Simulation summary

[transition-state theory on HSE06-D3(BJ)//r2SCAN+rVV10] a-Al2O3 (7.2 OH/nm²), H2 adsorbed on a full inhibitor layer of trichloro(propyl)silane (bound by Si(nPr)Cl3 + H* → SiC3H7Cl2* + HCl; 2.7 per nm²), 1.11 nm² cell, gas at 10 Pa (remark: r2SCAN+rVV10 missed its lab check on layers' densities and losses; one patch of a glass that a learned potential made; the slab has a lower form): log10 of the equilibrium fractional coverage by the intact molecule at 250 °C, ignoring reactions = -7.1